Simulation summary

The band of the P-H stretch of PH2 bonded to Si (2 modes per cell) at the reacting site after the step PH3(g) → PH2* + H* (at two bonded surface atoms (bare Si and bare Si)) on Si(110) covered with hydrogen except at the reacting site (supercell cross-section 1.3 nm²) was studied in rev-vdW-DF2 (remark: the product may have lower forms), where its average interatomic distance in the bonds that stretch equals 1.432 angstrom. Within GGA-PBEsol, the band of the antisymmetric N-C stretch of CH3 bonded to N (mixed with the rock of CH3 bonded to N; one mode per cell) at the reacting site after the step O-H* + SiMe3(NMe2) → O-SiMe2(NMe2)* + CH4 on amorphous SiO2 with 4.1 OH/nm² (supercell cross-section 1.5 nm²) (remark: one small patch, and a learned potential made the glass; the product may have lower forms) is found to have an average interatomic distance in the bonds that stretch of 1.473 angstrom.